formula; symmetry; system; method; result
MnFeCo3Ni3; P4mm, No. 99; +1.2% biaxial strain in the (001) plane; SCAN; "density of states within about 0.2 eV of the Fermi level 0.643 states/eV per atom; spin polarisation near the Fermi level -55.01 %; largest spin moment on one atom 3.396 μB"
RuCo2Ni; Cm; +4.5% biaxial strain in the (010) plane, other dimensions held; DFT (PBEsol); "density of states within about 0.2 eV of the Fermi level 1.461 states/eV per atom; mean Fermi velocity 2.404 10⁵ m/s; spin polarisation near the Fermi level -26.02 %; largest spin moment on one atom 1.654 μB; mean in-plane stress, positive in tension 19.12 GPa"